First-principles data

InGa3As2Sb2 (R3m) / r²SCAN / volume per atom: 27.3 Å3/atom